First-principles data

Co substituting for Al at the Σ5 (310)[001] symmetric tilt grain boundary in RuAl with the CsCl structure, replacing aluminum 3.2 Å from the grain-boundary plane, one solute atom for every 0.84 nm² / r2SCAN meta-GGA (remark: not checked against measurements) / impurity segregation energy with respect to a substitutional lattice site in bulk RuAl (negative if bound): 0.13 eV